Simulation summary

Task: estimate the r²SCAN+rVV10 result for a (112) slab of orthorhombic TaRu<sub>2</sub> in Pnma, No. 62.
Answer: surface formation energy 3.39 J m-2

Task: estimate the the Bethe-Salpeter equation for an X-ray absorption spectrum (on r²SCAN's bands) result for orthorhombic Y<sub>2</sub>TiO<sub>5</sub>.
Answer: O K-edge XANES first-peak cross section (BSE) 2.16 Mb

Task: estimate the r²SCAN result for orthorhombic AgCd<sub>2</sub>AlSe<sub>4</sub> in Pmn2<sub>1</sub>, No. 31.
Answer: atomic volume 26.7 A^3/atom

Q: What does r²SCAN give for orthorhombic Sc<sub>2</sub>Se in Pnma, No. 62?
A: The crystallographic density D<sub>x</sub> is 4.55 g cm⁻³, the formation energy with respect to competing phases is 88 meV per atom, the cohesive energy is 4.66 eV per atom and the electronic DOS g(E<sub>F</sub>) is 0.62 per eV per atom.

Task: estimate the r²SCAN+DMFT at 600 K with a fixed double counting result for MnCo6Si in Amm2 (double counting: fixed, bands: r2scan, kelvin: 600, wavelength: 5000).
Answer: PM-phase bandgap E<sub>g</sub> in the DMFT calculation of optical spectra 0.0 eV, reflectance at a wavelength of 5000 nm from dynamical mean-field theory 86 %, DMFT absorption coefficient at 5000 nm 31.7 per μm, DMFT optical spectral weight below 0.5 eV relative to band theory 60 %, DMFT solar absorptance of a flat surface 36 % and daylight transmittance of a 10 nm film of the metal from dynamical mean-field theory 22 %

Q: What does r²SCAN give for monoclinic Li<sub>2</sub>Ga<sub>7</sub> in Cm, No. 8?
A: The atomic volume is 18.9 A^3/atom.

Task: estimate the GGA-PBEsol result for Tc2Fe3Al3 in Immm.
Answer: phonon-limited current spin polarization P, maximized over direction 0.00 %, unsigned mean current spin polarisation with phonon scattering alone 0.00 % and e-ph-limited resistivity at 300 K, minimised over current direction 52.09 micro-ohm cm

Q: What does r²SCAN+rVV10 give for hexagonal ScTiB<sub>4</sub> in P6/mmm, No. 191?
A: The heat of formation is -1.02 eV per atom.